VWMo2Si8 [Cmm2], (010) surface, 7.8 Å film
functional: DFT (PBEsol)
calculated energy band gap: 0.00 eV

Mg3La3Pd2In [P-62m], (10-10) surface, 6.5 Å film
functional: r2SCAN+SOC
calculated energy band gap: 0.00 eV

thenardite-type Cd₂SiO₄
functional: hybrid DFT (HSE06)
calculated energy band gap: 3.22 eV

Ag1 S2 Y1, (001)-oriented film, approximately 12 Å thick, indexed in the ordered unit cell, with Se on the outermost S sites
functional: hybrid DFT (HSE06)
calculated energy band gap: 2.74 eV

ordered Ga₀.₇₅Al₀.₂₅As [Amm2]
functional: hybrid DFT (HSE06)
calculated energy band gap: 1.43 eV
expt.: Ga0.75Al0.25As (alloy, F-43m): band gap = 1.81 eV (film, 300 K, direct, reflectivity)

VGe2 [I4/mmm], (100) surface, 4.9 Å film
functional: PBEsol+DMFT
calculated energy band gap: 0.00 eV

Y1 Zn6 Zr5 [Immm], (0 0 1) face, 14.1 Å slab
functional: HISS
calculated energy band gap: 0.00 eV

Ag1 Cu3 Ti2 [P3m1], (112̄0) face, 4.0 Å slab
functional: hybrid DFT (HSE06)
calculated energy band gap: 0.00 eV

As2 Ba1 Ir1, (001)-oriented film, approximately 11 Å thick, indexed in the ordered unit cell, with Ru on the outermost Ir sites
functional: hybrid DFT (HSE06)
calculated energy band gap: 0.00 eV

Mg2ZnO3, (001) film, about 13 Å thick ({100} on the underlying cubic axes), with Cu for the outermost Zn
functional: hybrid DFT (HSE06)
calculated energy band gap: 0.00 eV

FeB-type TiSi [Pnma], (110) surface, 7.9 Å film
functional: hybrid DFT (HSE06)
calculated energy band gap: 0.00 eV
expt.: bulk TiSi (Pnma): band gap = 0 eV (metallic, no gap)

SrTiO3 [R-3], (10-11) surface, 17.8 Å film
functional: hybrid DFT (HSE06)
calculated energy band gap: 4.57 eV
expt.: bulk SrTiO3 (Pm-3m): band gap = 3.2 eV (298 K)